Calculated properties

decomposition of surface-bound CH3C(C)C(CH3)CO to surface-bound CH2C(C)C(CH3)CO and hydrogen adatom on Ru(10-15) by rev-vdW-DF2 (remark: this method missed its lab check) => energy barrier for the surface reaction from the adsorbed initial state 0.11 eV
F–H bond scission of HF* to F* + H* over Mo(111) by RPBE//rev-vdW-DF2 => energy barrier for the surface reaction from the adsorbed initial state 0.14 eV, transition-state energy referenced to the vapour-phase reactant -0.11 eV